Q: What does HISS give for N_O with added F near the a-SiO₂/a-InGaZnO₄ interface (6.5 Å into the amorphous InGaZnO4 from interface 1) (remark: one site in one model; its depth differs with its charge; not checked against measurements)?
A: The energy gain on capture of a free F atom (positive if bound) without change of the charge state -1 is 2.83 eV and the fluorine binding energy (positive when bound, relative to the free atom) for E_F at the bottom of the conduction band of amorphous InGaZnO₄ is 4.13 eV.

Task: estimate the HISS result for a Ge dangling bond with O_3 back-bonding and an added F, near the GeO₂-on-Ge(001) interface (3.6 Å into the amorphous GeO2 from interface 2) (remark: one site in one model; the site was built around H, so may be tight; a lower structure may be missing; not checked against measurements).
Answer: binding energy relative to an isolated F atom with the Fermi level at the Ge valence band maximum (positive = bound) 5.22 eV and BE relative to gas-phase atomic F (E_C − E_F = 0 in Ge, positive = favorable binding) 5.31 eV

Q: What does HISS give for a •N≡Ga3 dangling bond with an added F, near the interface of Si₃N₄ on polar-face Al₀.₂₅Ga₀.₇₅N (1.0 Å into the Al0.25Ga0.75N from interface 2, the N face, (000-1), of Al0.25Ga0.75N against Si3N4) (remark: one site in one model; the site was built around H, so may be tight; a lower structure may be missing; the passivant doesn't stay bonded at the defect; the defect moves or rebonds away from this site; its depth differs with its charge; not checked against measurements)?
A: The energy gain on capture of a free F atom (positive if bound) without change of the charge state -1 is 2.43 eV, the binding energy with respect to free atomic fluorine for a mid-gap Fermi level in Al₀.₂₅Ga₀.₇₅N (positive means favourable) is 2.43 eV and the binding energy with respect to free atomic fluorine for a Fermi level at the Al₀.₂₅Ga₀.₇₅N conduction-band edge (positive means favourable) is 4.50 eV.